Computed values

According to r²SCAN, a Ga atom (neighbours O at 1.84, 1.85 and 1.91 Å; H at 1.64 Å; nearest metal Zn at 2.71 Å; 1.64 Å from the defect) at an O vacancy holding one H (charge +1; as H on metal; the missing O was bonded to 2 In and 1 Ga; nearest metals Ga at 1.9 Å, In at 2.3 Å, In at 2.3 Å, Zn at 3.0 Å and In at 3.7 Å) in amorphous In-Ga-Zn oxide (In:Ga:Zn = 1:2:1) (remark: not checked against measurements; a learned potential made the glass; without the cell's charged background, about 0.2 eV higher per unit of positive charge; with the core hole its sign may differ) has an initial-state Ga 1s core-level binding energy shift relative to the Ga average in the defect-free film of 0.36 eV and an initial-state Ga 1s core-level binding energy shift relative to the same atom in the defect-free structure of 0.46 eV.

At the r²SCAN level, a Ga atom (neighbours O at 1.85, 1.86 and 1.93 Å; H at 1.54 Å; nearest metal Ga at 3.03 Å; 1.54 Å from the defect) at an O vacancy holding one H (charge -1; as H on metal; the missing O was bonded to 1 Ga and 3 Zn; nearest metals Zn at 1.8 Å, Zn at 1.9 Å, Zn at 1.9 Å, Ga at 2.3 Å and Zn at 3.2 Å) in amorphous ternary oxide containing gallium and zinc in a mole ratio of 1 to 2 (remark: not checked against measurements; a learned potential made the glass; metals trap two of the electrons, and in HSE06 such forms are almost never as stable as charge +1; without the cell's charged background, about 0.2 eV higher per unit of positive charge; with the core hole its sign may differ) shows an initial-state Ga 1s core-level binding energy shift relative to the Ga average in the defect-free film of -0.07 eV and an initial-state Ga 1s core-level binding energy shift relative to the same atom in the defect-free structure of -0.52 eV.